- wurtzite ZnO (P63mc), vacancy of O next to a vacancy of O, charge +1, spin 1/2, about C1 symmetry, nucleus: Zn with 3 O at 1.93 Å, 3.3 Å from the atom with the most spin: PBEsol on HSE06 geometries (remark: this charge is never the stable one) zinc-67 nuclear quadrupole coupling constant (NQCC) 45.9 MHz, integrated spin magnetization in the atom's Voronoi volume 0.132 electrons